First-principles data

Crystal & Space group & System & Theory & Result \\
\hline
ZrAuIn & P6$_{3}$/mmc & neutral Zr antisite on the Au site (ZrAu), periodic cell with 36 atoms & r²SCAN & average nearest-neighbor outward relaxation at the defect site -0.004 Å; max. displacement of host atoms 0.166 Å \\
Ca$_{5}$As$_{4}$P$_{4}$ & C2/m & - & HSE & V/N 24.0 Å^3/atom \\
Ru$_{2}$PtNi & R3m & (11-20) face, slab thickness = 5.3 Å & r²SCAN & density of states within about 0.2 eV of the Fermi energy 1.347 states/eV per atom \\
Ca2PdAu & Fm-3m & - & GGA-PBEsol & formation energy per atom -0.69 eV/atom \\